DFT results

| Formula | Space group | Method | Remark | Result |
|---|---|---|---|---|
| NaMn(SCN)3·3H2O | #147 | r2SCAN+rVV10 | - | Mn 3d orbital occupancy per atom 5.2; manganese 3d band centre (filled states only, valence band top at zero) -1.94 eV; C 2p orbital occupancy per atom 2.1; carbon 2p band centre (filled states only, valence band top at zero) -4.78 eV; O 2p orbital occupancy per atom 5.0; oxygen 2p band centre (filled states only, valence band top at zero) -5.24 eV |
| GaCu$_{3}$La$_{2}$Ge$_{4}$ | P$\bar{4}$m2 | r²SCAN | - | formation enthalpy -0.56 eV atom⁻¹ |
| SnHf$_{4}$MgC$_{2}$ | P$\bar{6}$m2 | r²SCAN | - | C 2p orbital occupancy per atom 3.3; occupied C 2p band centre relative to E$_{F}$ -3.74 eV |
| Pt$_{3}$Pd$_{6}$Fe | P2$_{1}$/m | r²SCAN | - | magnetic moment on the iron atom 3.54 Bohr magnetons |
| CuBrCl$_{4}$ | C2/c | r2SCAN+rVV10 shifted to the HSE06 gap | - | long-wavelength refractive index 2.58; ε$_{∞}$ 6.65; index of refraction at 589 nm 1.84; long-wavelength birefringence 0.876; birefringence (λ = 589 nm) 1.393; direct absorption onset at α = 1 μm⁻¹ 1.28 eV |
| Pr2Zn5Sn | Cmcm | r²SCAN | - | bulk resistivity times mean free path along the axis where the product is largest 59.4 ×10⁻¹⁶ Ω m² |
| Zn$_{5}$Mg$_{2}$ | Ibam | r²SCAN | - | V$_{zz}$ at the Mg nucleus 0.92 ×10²¹ V/m²; EFG asymmetry parameter η at the Mg site 0.98; size of the Mg NMR quadrupolar coupling C$_{Q}$ 4.41 MHz; position of the highest-frequency peak in the magnesium NQR spectrum 1.17 MHz |
| PtRu$_{5}$Y$_{6}$ | Immm | r²SCAN | - | formation enthalpy -0.48 eV atom⁻¹ |
| CdMg$_{2}$Te$_{3}$ | Cc | HSE | - | calculated E$_{g}$^dir 2.71 eV; calculated energy gap including spin-orbit interaction 2.42 eV; calculated direct band gap with SOC 2.42 eV |
| TcCs$_{2}$I$_{5}$Br | I4mm | r2SCAN+rVV10 | - | average electron effective mass 1.80 m_0 |
| GaCo$_{4}$Fe$_{2}$Si | R$\bar{3}$m | r²SCAN | - | V$_{zz}$ at the Fe nucleus 0.12 ×10²¹ V/m²; EFG asymmetry parameter η at the Fe site 0.00; V$_{zz}$ at the Ga nucleus 0.47 ×10²¹ V/m²; EFG asymmetry parameter η at the Ga site 0.00; size of the Ga NMR quadrupolar coupling C$_{Q}$ 1.96 MHz; position of the highest-frequency peak in the gallium NQR spectrum 0.981 MHz |
| PbHfGe2O7 | C2 | r²SCAN | - | effective mass of holes in a direction inclined at 12° to [101] 1.4 m_0; hole mass along the b-axis 2.5 m_0; effective mass of holes in a direction inclined at 10° to [10$\bar{1}$] 9.0 m_0 |
| La3MgAlSe7 | P63 | r2SCAN+rVV10 | - | DOS effective mass m$_{d}$* of the conduction band 1.5 m_0; effective DOS N$_{c}$ (T = 300 K) 4.7e+19 cm^-3; ΔE to next CB 0.17 eV; hole effective mass 1.1 m_0; hole DOS mass m$_{dh}$ 1.8 m_0; effective DOS N$_{v}$ (T = 300 K) 6e+19 cm^-3 |
| C$_{13}$H$_{17}$NO$_{3}$S$_{3}$ | P$\bar{1}$ | HSE | - | calculated band-gap energy 3.58 eV |
| C$_{14}$H$_{16}$BrNO$_{4}$ | P2$_{1}$ | r2SCAN+rVV10 shifted to the HSE06 gap | - | direct absorption onset at α = 1 μm⁻¹ 3.44 eV; calculated onset energy in excess of the band gap E$_{g}$ 0.00 eV; direct absorption onset at α = 10 μm⁻¹ 3.45 eV; direct contribution to the absorption coefficient at 589 nm 0.00 per μm; maximum theoretical PV efficiency for a 0.5-micrometer-thick absorber (direct absorption only) 1.5 % |
| VNiTaS$_{4}$ | Imma | r²SCAN | - | atomic volume 17.3 A^3/atom |
| SnAc$_{3}$N | Pm$\bar{3}$m | r2SCAN+rVV10 | - | Ac 6d orbital occupancy per atom 1.8; occupied Ac 6d band centre relative to E$_{F}$ -2.13 eV; Ac 5f orbital occupancy per atom 0.3; occupied Ac 5f band centre relative to E$_{F}$ -2.45 eV; Sn 5s orbital occupancy per atom 1.3; occupied Sn 5s band centre relative to E$_{F}$ -7.36 eV |
| Bi$_{6}$PbS$_{10}$ | R$\bar{3}$m | r2SCAN+rVV10 | - | mean Bader atomic volume of lead 23.7 Å^3; mean Bader atomic volume of bismuth 22.4 Å^3; mean Bader atomic volume of sulfur 28.6 Å^3 |
| YPtSi3 | P2/m | r²SCAN | - | absorptive part ε$_{2}$ of the interband dielectric function averaged from 800 to 2500 nm 28 |
| Ga$_{4}$Ca$_{3}$Sr$_{2}$ | P2$_{1}$/c | r²SCAN | - | Ga 4s orbital occupancy per atom 1.5; occupied Ga 4s band centre relative to E$_{F}$ -5.86 eV; Ga 4p orbital occupancy per atom 3.0; occupied Ga 4p band centre relative to E$_{F}$ -1.29 eV |
| Rh2As | Pnma | r²SCAN | - | bulk modulus K 205 GPa |
| Zr2VN2 | C2/m | r²SCAN | metallic, and in good metals electrons carry most of the heat | ratio of bulk to shear moduli (K/G) 1.60; compressional wave velocity 7.65 km s⁻¹; transverse wave speed c$_{T}$ 4.47 km s⁻¹; average sound speed v$_{avg}$ 4.96 km s⁻¹; Debye temperature 629 K; minimum lattice thermal conductivity 1.7 W m-1 K-1 |
| Ca2Pd3InGe4 | P-4m2 | r²SCAN | - | bulk resistivity times mean free path along the axis where the product is largest 21.3 ×10⁻¹⁶ Ω m² |
| GaMo$_{5}$Nb$_{6}$ | Immm | r²SCAN | metallic, and in good metals electrons carry most of the heat | ratio of bulk to shear moduli (K/G) 2.68; compressional wave velocity 5.87 km s⁻¹; transverse wave speed c$_{T}$ 2.93 km s⁻¹; average sound speed v$_{avg}$ 3.29 km s⁻¹; Debye temperature 383 K; minimum lattice thermal conductivity 1.0 W m-1 K-1 |